Formula & Space group & System & Method & Remark & Ionization energy [eV] \\
\hline
rhombohedral barium carbonate & R3m, no. 160 & (11$\bar{2}$0) facet, 8.1 Å slab & HSE06@PBE & - & 6.45 \\
monoclinic ZrPtS$_{2}$Se$_{2}$ & Pm, no. 6 & sheet, 1-layer & optB88-vdW & doubtful & 5.52 \\
tetragonal lithium metagallate & P4$_{1}$2$_{1}$2, no. 92 & (001) facet, 4.8 Å slab & GGA-PBEsol & - & 6.13 \\
elemental silicon-I & - & (111) facet, d$_{slab}$ = 6.3 Å, hydrogen termination & r²SCAN & - & 5.06 \\